First-principles data

Within BEEF-vdW, a Ca dopant on a Cu site in wurtzite-stannite Cu2S4SiZn (1 in 8) (remark: doubtful: it includes the strain energy of another functional's geometry) is found to have an energy of substitution of -1.00 eV. Within PBEsol, an Al dopant on a Hg site (site 1 of 3) in ordered Cd0.5Hg0.5Te [Pm] (1 in 6) is found to have an energy of substitution of 0.08 eV. Pb substituting for Ge (site 1 of 2) in Fe2AlGe [Pm-3m] (1 in 8) was studied in OFR2 (remark: doubtful: it includes the strain energy of another functional's geometry), where its energy of substitution equals 3.44 eV. Within TM, a Pb dopant on a Sc site in ScTe [P63/mmc] (1 in 16) (remark: doubtful: it includes the strain energy of another functional's geometry) is found to have an energy of substitution of 2.59 eV. A Cu dopant on a Ru site in orthorhombic B2Ru (1 in 8) was studied in GAM, where its energy of substitution equals 3.29 eV. Within PBEsol, a Pb dopant on a Si site in FeSi-type SiTc (1 in 16) is found to have an energy of substitution of 3.75 eV. Within HSE06, Li substituting for Ti in L12 TiPt3 [Pm-3m] (1 in 8) (remark: doubtful) is found to have an energy of substitution of 0.93 eV. Within PBEsol, a Sb dopant on a Se site in Br3Gd5O10Se2 [C2/m] (1 in 4) (remark: doubtful) is found to have an energy of substitution of -0.20 eV.